Simulation summary

* Y₈As₃Te₄Se (space group R-3m), neutral Y vacancy (V_{Y}) (next to 3 As and 3 Te), vs. pure elements, 32 atoms/cell: LDA (remark: doubtful: it includes the strain energy of another functional's geometry) ΔEf 2.8 eV
* Mg3Zn4Se7 (space group R3m), As substituting for Se (site 7 of 7), 1 in 21: PBEsol substitution energy 2.9 eV
* Ti2ZnAl (space group P4/mmm), (110) surface, 9.9 Å film: r²SCAN nearest-neighbor distance averaged over all atoms 2.750 angstrom, height difference between the highest and lowest nuclei in the film 7.984 angstrom, shortest interatomic contact 2.712 angstrom
* La₂SbTe₃ (space group P4/nmm): r²SCAN a-axis length 4.489 angstrom, c 19.04 angstrom
* In4Se3S (space group P63mc), Bi substituting for Se (site 3 of 3), 1 in 18: rVV10 substitution energy 1.9 eV
* (0001)-oriented Ir₂In₃ surface (space group P-3m1), 16.5 Å slab: r²SCAN work function φ 4.4 eV
* Ti3In3Al2, (10-10) film, about 13 Å thick (on the ordered crystal's own axes): HSE06 work function φ 4.0 eV
* (0001)-oriented Pd₃Zn₂Al₂ surface (space group R-3m), 6.8 Å slab: MACE-MPA-0 (machine-learned potential) surface energy 1.0 J/m^2
* CaYAgAl (space group F-43m), (110) surface, 12.8 Å film: LDA (remark: doubtful: it includes the strain energy of another functional's geometry) surface energy 1.0 J/m^2
* Hf5Cu3 (space group P4/mmm), neutral Hf-on-Cu antisite (13-fold site), 32-atom cell: r2SCAN+SOC average DOS within approximately ±0.4 eV of the Fermi level 0.775 states/eV per atom
* chalcopyrite CdGeAs₂, Cr atom occupying a Ge lattice site (Cr_{Ge}), doped with 12.5% chromium: r²SCAN a-axis length 5.976 angstrom, c 11.29 angstrom, average distance from the impurity site to the 4 nearest atoms 2.397 angstrom, atomic volume change ΔΩ/Ω0 -0.418 %
* Co₃Pd₃Ni (space group R3m): EAM (force field) lowest zone-center optical phonon frequency (negative if imaginary) 45.47 cm^-1